DFT results

Calculations on NaLi<sub>2</sub>Rh<sub>3</sub>S<sub>6</sub> in R-3, rhombohedral with r2SCAN+rVV10 yield a hole mass (harmonic mean over directions) of 1.318 m_e.
With DFT-LDA, we obtain for At<sub>2</sub>Br in C2, monoclinic a hole mass (harmonic mean over directions) of 0.373 m_e.
Calculations on SrRuFeO6 in P312 with HLE17 (remark: doubtful) yield a hole mass (harmonic mean over directions) of 1.416 m_e and a largest spin moment on one atom of 2.585 μB.
Calculations on Si4PN3 in C2/m with r2SCAN meta-GGA (remark: doubtful: the gap is so narrow that the bands may be inverted) yield a hole mass (harmonic mean over directions) of 0.314 m_e.
With PBEsol+D3(BJ), we obtain for PbCdBr2I2 in C2/m a hole mass (harmonic mean over directions) of 0.822 m_e.
Calculations on ordered YAgSe<sub>0.75</sub>S<sub>0.25</sub>Te in Pm, monoclinic with r2SCAN meta-GGA yield a hole mass (harmonic mean over directions) of 0.841 m_e and an energy of mixing from YAgSeTe and YAgSTe in the R-3m structure of 3.370 meV/atom.
With r2SCAN+rVV10, we obtain for TiSnPtSe<sub>6</sub> in P312, trigonal a hole mass (harmonic mean over directions) of 0.587 m_e.
Calculations on MgMn<sub>2</sub>O<sub>8</sub> in P-3m1, trigonal with r2SCAN+rVV10 (remark: doubtful) yield a hole mass (harmonic mean over directions) of 2.453 m_e.
Calculations on Ag<sub>2</sub>ZnTiSe<sub>4</sub> in C2, monoclinic with r2SCAN meta-GGA (remark: doubtful) yield a hole mass (harmonic mean over directions) of 0.939 m_e.
Calculations on a sheet of ScSCl in Pmmn (3 layers) with TASK yield a hole mass (harmonic mean over directions) of 0.517 m_e.
Calculations on RbSrSb in P4/nmm, tetragonal with TASK yield a hole mass (harmonic mean over directions) of 1.323 m_e.
Calculations on ordered Cs<sub>0.5</sub>K<sub>1.5</sub>TeCl<sub>4</sub>I<sub>2</sub> in P-4m2, tetragonal with DFT (PBEsol) yield a hole mass (harmonic mean over directions) of 0.941 m_e, a highest zone-centre vibration of the computed cell of 270.4 cm⁻¹ and a median energy of the optical transitions of 4.488 eV.
With DFT (PBEsol), we obtain for ordered Cs<sub>0.5</sub>Rb<sub>1.5</sub>TlCl<sub>5</sub> in Pmm2, orthorhombic (remark: doubtful) a hole mass (harmonic mean over directions) of 1.657 m_e.
Calculations on Zn6Hg2S6TeSe in Imm2 with HSE06 hybrid DFT yield a hole mass (harmonic mean over directions) of 0.329 m_e and an energy of mixing from Zn3HgS3Se and Zn3HgS3Te in the Amm2 structure of 1.886 meV/atom.
With vdW-DF-cx, we obtain for InAl<sub>2</sub>PSb<sub>2</sub> in Imm2, orthorhombic a hole mass (harmonic mean over directions) of 0.159 m_e.
With rVV10, we obtain for V<sub>2</sub>CdBr<sub>6</sub> in C2/m, monoclinic (remark: not the ground state; doubtful) a hole mass (harmonic mean over directions) of 4.792 m_e.
Calculations on SrGeN<sub>2</sub> in P2<sub>1</sub>/c, monoclinic with DFT (PBEsol) (remark: doubtful) yield a hole mass (harmonic mean over directions) of 1.773 m_e.
Calculations on ordered Ga<sub>1.5</sub>Al<sub>0.5</sub>Se<sub>0.5</sub>Te<sub>2.5</sub> in Cm, monoclinic with r2SCAN meta-GGA yield a hole mass (harmonic mean over directions) of 0.719 m_e.
With r2SCAN meta-GGA, we obtain for SrLiAgO<sub>2</sub> in P-4m2, tetragonal a hole mass (harmonic mean over directions) of 0.899 m_e.
Calculations on Th<sub>4</sub>PNAs<sub>2</sub>O<sub>2</sub> in Pm, monoclinic with r2SCAN meta-GGA (remark: doubtful: this method may have relaxed the cell to another structure than the given one) yield a hole mass (harmonic mean over directions) of 0.858 m_e.
Calculations on BaCaCdPAs in Cmc21 with r2SCAN meta-GGA yield a hole mass (harmonic mean over directions) of 0.438 m_e.
With r2SCAN+D3(BJ), we obtain for an ultrathin sheet of Bi<sub>2</sub>Sb<sub>4</sub>SeTe<sub>8</sub> in Cm, monoclinic (2L) a hole mass (harmonic mean over directions) of 0.804 m_e.
Calculations on HfSi<sub>6</sub>C<sub>7</sub> in Imm2, orthorhombic with DFT (PBEsol) yield a hole mass (harmonic mean over directions) of 0.700 m_e.
With DFT-LDA, we obtain for ordered Cd<sub>0.2</sub>Zn<sub>0.8</sub>S<sub>0.2</sub>Se<sub>0.8</sub> in I-4m2, tetragonal a hole mass (harmonic mean over directions) of 0.196 m_e.